Computed values

1. reduced-density amorphous InGaZnO4 (ρ = 5.24 g cm⁻³), H atom (neighbours Zn at 1.67 Å (which has 3 O), In at 1.89 Å (2 O); nearest O at 2.85 and 2.98 Å) at an O vacancy holding one H (charge -1; as H on metal; the missing O was bonded to 2 In and 2 Zn; nearest metals In at 1.5 Å, In at 2.1 Å, Zn at 2.5 Å, Zn at 2.6 Å and Ga at 3.9 Å): HSE06 on r2SCAN geometries (remark: such values missed their lab check, which had only other elements; a learned potential made the glass; metals trap two of the electrons, and in HSE06 such forms are almost never as stable as charge +1) ²H quadrupole coupling constant C_Q 0.079 MHz, electric field gradient asymmetry parameter 0.11